Simulation summary

formula & symmetry & system & functional & remark & surface energy per unit area [J m⁻²] \\
\hline
TaVSi & P4/nmm & (100) surface, 12.3 Å film & hybrid DFT (HSE06) & doubtful: it includes the strain energy of another functional's geometry & 3.10 \\
LaBa$_4$O$_5$ (100) surface & I4, #79 & 17.1 Å thick & SevenNet-l3i5 (machine-learned potential) & - & 0.19 \\
TaAgRb$_2$S$_4$ (010) surface & Fddd, #70 & 16.9 Å thick & HSEsol & doubtful: it includes the strain energy of another functional's geometry & 0.20 \\
AlW (111) surface & Fd-3m, #227 & 10.8 Å thick & hybrid DFT (HSE06) & doubtful: it includes the strain energy of another functional's geometry & 2.31 \\
Nb$_3$TiC$_2$P$_2$ (11-20) surface & P3m1, #156 & 6.5 Å thick & HSE12s & doubtful: it includes the strain energy of another functional's geometry & 2.76 \\
Cu$_3$InO$_2$ (110) surface & Cmce, #64 & 11.4 Å thick & HISS & doubtful: it includes the strain energy of another functional's geometry & 0.56 \\
Ni$_2$Pd$_3$ (010) surface & C2/c, #15 & 13.1 Å thick & SevenNet-l3i5 (machine-learned potential) & - & 1.75 \\
CdPbSe$_2$ (10-10) surface & P6$_3$mc, #186 & 7.3 Å thick & rev-vdW-DF2 & doubtful: it includes the strain energy of another functional's geometry & 0.25 \\